optB88-vdW run on hexagonal W2MoSe6 in P-6m2, #187, 2 GPa finished: hole effective mass (harmonic mean over directions) = 0.876 mₑ
r2SCAN run on tetragonal EuCuAs in I4_1md, #109 (remark: doubtful: it includes the strain energy of another functional's geometry) finished: formation energy = -0.97 eV atom⁻¹